GGA-PBEsol run on IrAl (space group Pm-3m), Ti randomly substituted for Al, 6.1 defects per 100 lattice sites, i.e. 12% of the Al sublattice (remark: a cell changed shape, which a film might not allow) finished: d_min(Ti–Ti) = 2.94 Å, minimum interatomic distance r_min for Ti-Al pairs = 2.87 Å, minimum interatomic distance r_min for Ti-Ir pairs = 2.57 Å, d_min(Al–Al) = 2.88 Å, minimum interatomic distance r_min for Al-Ir pairs = 2.56 Å, d_min(Ir–Ir) = 2.90 Å